First-principles data

DD-PBE0 on HSE06 geometries predicts that an oxygen–silicon defect pair (O_N–Si_Al) in aluminium nitride (charge +1, spin 1/2, about Cs symmetry, nucleus: Al with 4 N at 1.87 to 1.90 Å, 6.38 Å from the atom with the most spin, mean of 2 alike) (remark: this charge is never the stable one; rough, as it's sensitive to the k-mesh; the isotropic part lacks core polarization) has an isotropic hyperfine parameter a for ²⁷Al of 5.79 MHz and a ²⁷Al dipolar hyperfine coupling b (A∥ = a_iso + 2b) of -0.13 MHz.
r2SCAN on HSE06 geometries gives a carbon–germanium defect pair (C_Al–Ge_Al) in α-aluminum(III) oxide (charge +1, spin 1/2, about C3 symmetry, nucleus: Al with 6 O at 1.82 to 2.16 Å, 2.99 Å from the atom with the most spin, mean of 3 alike) (remark: the isotropic part lacks core polarization) an isotropic hyperfine parameter a for ²⁷Al of 6.18 MHz and a ²⁷Al dipolar hyperfine coupling b (A∥ = a_iso + 2b) of 1.18 MHz.